Simulation summary

## N2OZr2 [P1, triclinic]
r2SCAN meta-GGA results
electron m* at 7° relative to [110]: 0.64 m0
electron m* at 13° relative to [011]: 0.73 m0
electron m* at 13° relative to [101]: 0.86 m0

## Cl2I2PbTl2 [I4/mmm, tetragonal]
r²SCAN+rVV10 results
conduction-band effective mass parallel to the ab plane: 0.36 m0
electron mass parallel to the c-axis: 4.3 m0

## CsS2SeV [P-1, triclinic]
r²SCAN+rVV10 results
electron effective mass me* at 2° from a: 1.9 m0
electron m* at 11° relative to [01−1]: 21 m0
electron mass 19° off the ab-plane normal: 42 m0

## Li3NaO6TeZn [C2, monoclinic]
r2SCAN meta-GGA results
effective mass of electrons at an angle of 16° to the normal of the (100) plane: 0.49 m0
effective electron mass in the b direction: 0.51 m0
effective mass mn* for electrons 16° away from the c axis: 0.58 m0

## Cs4F8NaRb3 [R-3m, rhombohedral]
r2SCAN meta-GGA results
conduction-band effective mass parallel to the ab plane: 0.44 m0
electron mass parallel to the c-axis: 0.51 m0

## AgBr2Cs [Cmcm, orthorhombic]
r²SCAN+rVV10 results
electron m* (∥ a): 0.32 m0
effective electron mass in the b direction: 0.35 m0
electron mass parallel to the c-axis: 0.36 m0

## AsBr2Cs5S4 [Amm2, orthorhombic]
r²SCAN+rVV10 results
effective electron mass in the b direction: 1.1 m0
electron mass parallel to the c-axis: 1.1 m0

## CsGeF5 [Imma]
r2SCAN meta-GGA results
electron m* (∥ a): 0.56 m0
electron mass parallel to the c-axis: 0.80 m0
effective electron mass in the b direction: 0.80 m0